Calculated properties

Task: estimate the r2SCAN result for the (0001) surface plane of kagome iron monogermanide (remark: on the Fe3Ge side of (0001), next to Fe).
Answer: ΔE‡_diss from H2O(g) (r²SCAN) 0.71 eV, activation barrier E_a for H2O(ads) dissociation calculated with the r2SCAN functional 0.88 eV, r2SCAN TS energy for H2O dissociation relative to the gas-phase molecule and clean surface 0.705 eV and energy of dissociatively adsorbed H2O with adjacent fragments, using the r²SCAN functional -0.83 eV

Task: estimate the r2SCAN result for the (100) surface plane of L12 AlZr3 (remark: on the Zr side of (100), with the saddle 0.71 eV below the gas).
Answer: ΔE‡_diss from H2O(g) (r²SCAN) 0.00 eV

Task: estimate the r2SCAN result for the (110) surface plane of AgCu7 [Pmmm] (remark: on (110), O next to Cu, H to Ag and Cu).
Answer: ΔE‡_diss from H2O(g) (r²SCAN) 0.81 eV, activation barrier E_a for H2O(ads) dissociation calculated with the r2SCAN functional 1.13 eV and r2SCAN TS energy for H2O dissociation relative to the gas-phase molecule and clean surface 0.809 eV

Task: estimate the r2SCAN result for the (01-11) surface plane of W2Ti [P-3m1] (remark: on (01−11), with the saddle 0.47 eV below the gas).
Answer: ΔE‡_diss from H2O(g) (r²SCAN) 0.00 eV

Q: What does r2SCAN give for the (110) surface plane of epsilon-dititanium nitride [P42/mnm] (remark: on (110), with the saddle 1.18 eV below the gas)?
A: The ΔE‡_diss from H2O(g) (r²SCAN) is 0.00 eV.

Q: What does r2SCAN give for the (10-14) surface plane of rhombohedral lanthanum gallium oxide [R-3c] (remark: on (10−14), with the saddle 0.68 eV below the gas)?
A: The ΔE‡_diss from H2O(g) (r²SCAN) is 0.00 eV.

Q: What does r2SCAN give for the (11-21) surface plane of C40 vanadium disilicide (remark: on (11−21), with the saddle 0.08 eV below the gas)?
A: The ΔE‡_diss from H2O(g) (r²SCAN) is 0.00 eV.

Task: estimate the r2SCAN result for the (100) surface of Fe3Co4Ga [P4/mmm] (remark: on the FeCo side of (100), with the saddle 0.01 eV below the gas).
Answer: ΔE‡_diss from H2O(g) (r²SCAN) 0.00 eV

Task: estimate the r2SCAN result for the (111) surface plane of Ir2FeU [P4/mmm] (remark: on (111), with the saddle 0.47 eV below the gas).
Answer: ΔE‡_diss from H2O(g) (r²SCAN) 0.00 eV

Q: What does r2SCAN give for the (110) surface plane of CsCl-type IrSc (remark: on (110), with the saddle 0.66 eV below the gas)?
A: The ΔE‡_diss from H2O(g) (r²SCAN) is 0.00 eV.

Q: What does r2SCAN give for the (210) surface plane of IrTiSi [Pnma] (remark: on (210), with the saddle 0.51 eV below the gas)?
A: The ΔE‡_diss from H2O(g) (r²SCAN) is 0.00 eV.

Q: What does r2SCAN give for the (101) surface plane of Ti2Ge [I4/mcm] (remark: on (101), with the saddle 0.92 eV below the gas)?
A: The ΔE‡_diss from H2O(g) (r²SCAN) is 0.00 eV.